Simulation summary

compound, case, method, remark, C_Q(⁶⁷Zn) [MHz]
amorphous In-Zn oxide (In:Zn = 1:3), "Zn atom (bonded to 4 O; 2.86 Å from the defect) at interstitial H (charge +1; as a hydroxyl; nearest metals Zn at 2.3 Å, Zn at 2.4 Å, In at 2.7 Å, Zn at 2.9 Å and Zn at 3.2 Å)", LAK on r2SCAN geometries, such values missed their lab check; a learned potential made the glass; includes a lasting rearrangement of the glass, 11.6